Task: estimate the harmonic transition-state theory on rev-vdW-DF2 result for the reaction Ti(CH3)2Cp2* → Ti(CH3)Cp2* + CH3* on Si/Ti-terminated Ti5Si3(0001) (remark: this method missed its lab check on barriers; the program warned about an electronic state; an adsorbate's ring lies on the surface, and has nearly left its metal).
Answer: log10(k_rev/s⁻¹) at 300 °C, per site at unit coverages -22.6

Task: estimate the r2SCAN result for Zr at the Σ3 (111)[1-10] symmetric tilt grain boundary in fcc Al (one solute atom per 0.83 nm²) (remark: only its sign was checked against measurements; may depend on the cell's size).
Answer: effect of solute on work of separation, per solute atom, Rice-Wang (positive = cohesion-enhancing, negative = embrittling), without solute rearrangement to other surface sites 0.17 eV and ΔW_sep per unit area, no solute redistribution after cleavage 0.03 J/m²

Task: estimate the DD-PBE0 on r2SCAN geometries result for an extra Mo atom in amorphous SiO2 of ordinary density, built by bond switching (charge +1, mean over cells) (remark: not checked against measurements; the glass is a bond-switching model).
Answer: E_m (10 Å, from lowest-energy site) 0.66 eV

Q: What does LDA give for vacancy-compensated Er-doped HfO2 in the antipolar Pbca structure, 6.25% Er on cation sites, 1.56% V_O on O sites (clamped to the polar phase's (001) plane at -2% biaxial strain, in its own lowest orientation, one quasi-random Hf30Er2O63 cell) (remark: not checked against measurements)?
A: The energy difference from the polar Pca2_1 film, E − E_film(Pca2_1) is -39.4 meV per formula unit.

Task: estimate the HSE06 + transition-state theory with r2SCAN prefactors result for interstitial H in amorphous In-Ga-Mg oxide (In:Ga:Mg = 1:1:1) (154-atom sample no. 6) (remark: a learned potential made the glass; the activation energy is too high, to judge by measurements on In-Ga-Zn oxides).
Answer: E_a from an Arrhenius fit of the defect diffusivity over 100–400 °C, charge state +1 1.23 eV and common logarithm of the pre-exponential diffusion constant D₀ in cm² s⁻¹, charge state +1, 100 to 400 °C -1.2

Task: estimate the r2SCAN result for rhodium interstitial in amorphous Y2Si2O7 (charge 0, mean over cells' lowest sites) (remark: this method missed its lab check; a learned potential made the glass).
Answer: shortest Rh–X distance (X = any atom) 2.09 Å

Q: What does LAK on r2SCAN geometries give for an O atom (neighbours In at 2.12 Å (which has 5 O), In at 2.21 Å (5 O), In at 2.21 Å (6 O), In at 2.23 Å (6 O); 2.67 Å from the defect) at an O vacancy (charge 0; the missing O was bonded to 4 In; nearest metals In at 1.8 Å, In at 2.0 Å, In at 2.4 Å, In at 2.6 Å and In at 3.3 Å) in non-crystalline In-Ga oxide of metal composition In:Ga = 3:1 (remark: such values missed their lab check; a learned potential made the glass; it may ionize in a larger cell; the sign means little, as η is near 1)?
A: The nuclear quadrupole coupling constant C_Q of ¹⁷O is 1.18 MHz and the electric field gradient asymmetry parameter is 0.85.

Task: estimate the r2SCAN result for a Hg-for-Ti substitution in rutile (TiO2) (charge -2) (remark: such values missed their lab check, which had only other elements).
Answer: initial-state Ti 2p core-level binding-energy shift relative to the perfect crystal, averaged over 2 atoms 3.0 Å from the defect center -0.33 eV and initial-state Ti 2p core-level binding-energy shift relative to the perfect crystal, averaged over 4 atoms 3.6 Å from the defect center -0.24 eV

Q: What does harmonic transition-state theory on RPBE//rev-vdW-DF2 give for splitting of chemisorbed PH2 into adsorbed PH and a hydrogen adatom on Al-terminated NiAl(100)?
A: The log₁₀ of the forward rate constant k_f (s⁻¹) at 200 °C is 7.0, the log₁₀ of the forward rate constant k_f (s⁻¹) at 300 °C is 8.1, the log₁₀ of the forward rate constant k_f (s⁻¹) at 400 °C is 8.9 and the log10(k_rev/s⁻¹) at 300 °C, per site at unit coverages is 0.5.

Task: estimate the rev-vdW-DF2 result for the band of the wag of NH2 bonded to two Ru (one mode per cell) at the reacting site before the step NH2* → NH* + H* (earlier: NH2 is adsorbed alone) on adsorbate-free Ru(0001) (1.0 nm² cell) (remark: not checked against measurements).
Answer: infrared band strength per cell for out-of-plane polarisation 0.0 km/mol

Task: estimate the r2SCAN result for t-phase HfO2 (P42/nmc) doped with 12.5% Gd (cation-site basis) and 6.25% F (anion-site basis) (stress-free, one quasi-random Hf28Gd4O60F4 cell) (remark: the same calculation in r2SCAN+rVV10 missed its lab check; the tetragonal cell is distorted, and is tetragonal only on average).
Answer: relative energy (polar Pca2_1 phase = 0) 32.4 meV per formula unit

Task: estimate the r2SCAN on HSE06 geometries result for a Cu-for-Zn substitution next to a Sn-for-Zn substitution in zincite (ZnO) (charge +2, spin 1/2, about C1 symmetry, nucleus: Cu with 4 O at 1.89 to 2.30 Å, part of the defect and with the most spin).
Answer: local spin population from Voronoi analysis 0.659 electrons